* PtPb (space group P63/mmc), (21-30) surface: r²SCAN E$_{vac}$ − E$_F$ 4.29 eV
* Sc$_4$SeS$_2$ (space group R$\bar{3}$m), (10$\bar{1}$4) surface: r²SCAN E$_{vac}$ − E$_F$ 2.67 eV
* Sc3Ge7 (space group Cmmm), (131) surface: r2SCAN+rVV10 E$_{vac}$ − E$_F$ 4.06 eV
* Pd$_5$AgSn$_3$ (space group P6$_3$/mcm), (10$\bar{1}$0) surface: RPBE E$_{vac}$ − E$_F$ 4.48 eV
* TaNbW (space group Fmm2), (010) surface: r²SCAN E$_{vac}$ − E$_F$ 4.79 eV
* ZrTa$_3$C$_4$ (space group C2/m), (101) surface: r²SCAN E$_{vac}$ − E$_F$ 3.37 eV
* ScMnGe (space group Pnma), (201) surface: r²SCAN E$_{vac}$ − E$_F$ 3.74 eV
* hexagonal close-packed Re, (0001) surface: r²SCAN E$_{vac}$ − E$_F$ 4.98 eV [measured: work function 5.5 eV ((0001) face, highest value quoted for this orientation)]